First-principles data

Crystal; Case; Method; Minimum vanadium-to-fluorine bond distance [angstrom]; Longest V–F bond length [angstrom]; Shortest bond length from V to HF [Å]; Longest bond length from V to HF [Å]; V–O(oxo) bond distance [angstrom]; r(V–O_water) [angstrom]
aqueous species VOF2(HF)2(H2O)⁺; distorted octahedral, S = 0; B3LYP-D4/C-PCM with no outer waters; 1.729; 1.742; 2.228; 2.387; 1.542; 1.959